ωB97M-V//r2SCAN+rVV10 gives the reaction O-H* + Sn(NMe2)4 → O-Sn(NMe2)3* + HNMe2 (first ligand exchange) on hydroxylated monoclinic HfO2(-111), with 2.3 terminal OH, 2.3 bridging OH and 2.3 H2O per nm² (1.31 nm² cell) (remark: not checked against measurements) a precursor-state adsorption energy before reaction (negative = bound) of -1.23 eV, a reaction energy from separated reactants to separated products of -0.11 eV, a reaction energy at the most stable site found, from separated reactants to separated products of -1.98 eV, an energy change from separated reactants to products still adsorbed on the surface of -1.21 eV and an energy needed to release the adsorbed product into the gas phase of 1.10 eV.
RPBE-D3//r2SCAN+rVV10 gives RuO4 adsorbed on Si(100)-(2×1), with one F on each dimer atom (coverage 0.85 per nm², reacted: split into RuO2 (on Si) and 2 × O (on Si), 2 Ru-O bonds opened) (remark: not checked against measurements; other products may be lower) an energy of reactive adsorption from the gas phase, negative for exothermic adsorption of -6.32 eV.
rev-vdW-DF2 predicts that the band of the O-H stretch of hydrogen-bonded OH bonded to Si (one mode per cell) at the reacting site before the step Hf-O-H* + SiMe3(NMe2) → Hf-O-SiMe3* + HNMe2 (earlier: HfCl4 binds at O-H and loses Cl as HCl, then H2O replaces the grafted group's Cl with OH, releasing HCl (three times)) on (101)-oriented alpha-cristobalite SiO2 with 4.9 Q3 Si-OH surface sites per nm² (supercell cross-section 1.6 nm²) (remark: such values missed their lab check in r2SCAN+rVV10) has a harmonic normal-mode frequency of 3198 cm-1.
r2SCAN ΔSCF gives an interstitial cobalt atom (Co(i)) in sapphire (Al2O3) (charge -1, atom: Co with 3 O at 1.83 to 2.24 Å and 4 Al at 2.07 to 2.32 Å, part of the defect) (remark: such values missed their lab check, which had only other elements) a Co 2p BE shift referenced to the cobalt-on-aluminum defect with charge 0 of -7.84 eV, an initial-state Co 2p binding-energy shift with respect to the Co_Al defect with charge 0 of -7.30 eV and a final-state component of the Co 2p CLS (vs. Co_Al with q = 0) of -0.54 eV.